| formula | system | method | remark | result |
|---|---|---|---|---|
| lanthanum-doped HfO2 in the polar Pca2_1 phase, La on 12.5% of cation sites with compensating V_O on 3.12% of O sites | in-plane cell vectors of the polar phase's (111) plane scaled by +2% biaxial strain, own orientation of lowest energy, one special quasi-random Hf28La4O62 cell | r2SCAN+rVV10 | the best-oriented polar phase is strongly distorted | CN_eff(La) 7.3; mean bond length around La 2.454 angstrom; CN_eff(Hf) 6.4; mean bond length around Hf 2.133 angstrom; CN_eff(O) 3.2; mean bond length around O 2.146 angstrom |
| ZrO2 (polar orthorhombic, No. 29) doped with La and Nb on 6.25% and 6.25% of the cation sites respectively | in-plane cell vectors of the polar phase's (001) plane scaled by -2% biaxial strain, own orientation of lowest energy, one special quasi-random Zr28La2Nb2O64 cell | r2SCAN+rVV10 | - | CN_eff(La) 6.8; mean bond length around La 2.371 angstrom; CN_eff(Zr) 6.6; mean bond length around Zr 2.145 angstrom; CN_eff(Nb) 6.3; mean bond length around Nb 2.038 angstrom |
| antipolar Pbca phase of ZrO2 with La substituted on 6.25% of the cation sites and 1.56% of the O sites vacant for charge compensation | in-plane cell vectors of the polar phase's (111) plane scaled by +1% biaxial strain, own orientation of lowest energy, one special quasi-random Zr30La2O63 cell | r2SCAN+rVV10 | - | CN_eff(La) 6.6; mean bond length around La 2.406 angstrom; CN_eff(Zr) 6.7; mean bond length around Zr 2.154 angstrom; CN_eff(O) 3.3; mean bond length around O 2.158 angstrom |